DFT results

We ran r2SCAN on ZrGeO4 (Cmmm, #65) and found that its directional harmonic mean hole mass ⟨1/m_h*⟩⁻¹ is 1.709 m_e. When KAlSiO4 (I-4) is calculated with SCAN+rVV10, the directional harmonic mean hole mass ⟨1/m_h*⟩⁻¹ is 2.433 m_e. When KCuC2 (P4/mmm) is calculated with PBEsol, the directional harmonic mean hole mass ⟨1/m_h*⟩⁻¹ is 1.017 m_e, the polycrystalline shear modulus in the Voigt-Reuss-Hill approximation is 17.73 GPa, the aggregate Young's modulus Y (VRH) is 45.54 GPa, the elastic stiffness coefficient c11 is 29.47 GPa and the elastic stiffness coefficient c12 is 14.22 GPa. We ran TASK on Cs2MoOCl5 (I4mm, #107) and found that its directional harmonic mean hole mass ⟨1/m_h*⟩⁻¹ is 3.976 m_e and its highest spin magnetic moment among all atomic sites is 0.980 μ_B.